DFT results

When a pair made of a substitutional Sn impurity at the Hf site and a substitutional W impurity at the Hf site in baddeleyite-type hafnium(IV) oxide (charge +1, spin 1/2, about C1 symmetry, nucleus: Hf with 7 O at 2.04 to 2.29 Å, 3.42 Å from the atom with the most spin) is calculated with HSE06 hybrid DFT (remark: hardly checked against measurements for such a metal; the isotropic part lacks core polarization), the isotropic component of the ¹⁷⁷Hf hyperfine tensor is 5.99 MHz and the dipolar ¹⁷⁷Hf hyperfine coupling constant T (A∥ = a_iso + 2T) is 0.58 MHz.